First-principles data

PBEsol on r²SCAN+rVV10 geometries gives a Pca2_1 ZrO₂ (001) slab in vacuum (6 cation layers) (Ce-doped in the outermost cation plane of the positive polar face, 1 Zr replaced per 1×2 cell of 53 Å², 2 OH⁻ per cell added to that face and 2 H⁺ to the negative face, polar axis c) (remark: the same calculation in r2SCAN+rVV10 missed its lab check) an energy change on moving Ce from the film's middle to the site, negative if favorable of -0.454 eV per Ce.